Computed values

crystal	space group	system	functional	result
tetragonal SiS2	I-42d	-	DFT-r2SCAN	G$_H$ 22.10 GPa; isotropic Young's modulus in the Voigt–Reuss–Hill (VRH) scheme 53.33 GPa; C$_{11}$ 59.65 GPa; C$_{12}$ -2.38 GPa; C$_{13}$ 29.54 GPa; C$_{33}$ 55.70 GPa
HfTiO	P2/m, No. 10	1 + 1 superlattice	SevenNet-0 (machine-learned potential)	G$_H$ 75.42 GPa; isotropic Young's modulus in the Voigt–Reuss–Hill (VRH) scheme 203.5 GPa; ν$_H$ 0.349; aggregate compressional wave velocity V$_P$ 5.754 km/s; polycrystalline shear wave velocity 2.772 km/s; elastic-constant Debye temperature T$_D$ 388.0 K
Ag$_2$SnAsS$_4$	P1, No. 1	-	PET-OMAD-S (machine-learned potential)	G$_H$ 20.28 GPa; isotropic Young's modulus in the Voigt–Reuss–Hill (VRH) scheme 53.81 GPa; highest Γ-point phonon frequency of the simulation cell 279.2 cm^-1; ν$_H$ 0.327; aggregate compressional wave velocity V$_P$ 3.706 km/s; polycrystalline shear wave velocity 1.880 km/s
Ca$_4$AgAuO$_6$	C2/m, No. 12	1 + 1 superlattice	SevenNet-l3i5 (machine-learned potential)	G$_H$ 40.45 GPa; isotropic Young's modulus in the Voigt–Reuss–Hill (VRH) scheme 103.9 GPa; ν$_H$ 0.284; aggregate compressional wave velocity V$_P$ 4.968 km/s; polycrystalline shear wave velocity 2.727 km/s; elastic-constant Debye temperature T$_D$ 373.1 K
CoIr$_2$PdSi$_2$Ge$_2$	P1, No. 1	2 + 2 superlattice	SevenNet-l3i5 (machine-learned potential)	G$_H$ 45.77 GPa; isotropic Young's modulus in the Voigt–Reuss–Hill (VRH) scheme 125.8 GPa; ν$_H$ 0.374; aggregate compressional wave velocity V$_P$ 4.645 km/s; polycrystalline shear wave velocity 2.082 km/s; elastic-constant Debye temperature T$_D$ 285.0 K
Mn$_2$CoNi	Cmmm, No. 65	-	PET-OMat-S (machine-learned potential)	G$_H$ 114.3 GPa; isotropic Young's modulus in the Voigt–Reuss–Hill (VRH) scheme 274.8 GPa; highest Γ-point phonon frequency of the simulation cell 317.1 cm^-1; ν$_H$ 0.202; aggregate compressional wave velocity V$_P$ 5.864 km/s; polycrystalline shear wave velocity 3.582 km/s
Pd$_2$Pt$_2$CoNi	P4mm, No. 99	1 + 1 superlattice	PET-OMat-S (machine-learned potential)	G$_H$ 75.47 GPa; isotropic Young's modulus in the Voigt–Reuss–Hill (VRH) scheme 198.9 GPa; highest Γ-point phonon frequency of the simulation cell 239.0 cm^-1; ν$_H$ 0.318; aggregate compressional wave velocity V$_P$ 4.456 km/s; polycrystalline shear wave velocity 2.302 km/s
Pt$_5$Pb	Cmmm, No. 65	-	PET-OMat-S (machine-learned potential)	G$_H$ 20.14 GPa; isotropic Young's modulus in the Voigt–Reuss–Hill (VRH) scheme 58.28 GPa; highest Γ-point phonon frequency of the simulation cell 155.0 cm^-1; ν$_H$ 0.447; aggregate compressional wave velocity V$_P$ 3.299 km/s; polycrystalline shear wave velocity 1.020 km/s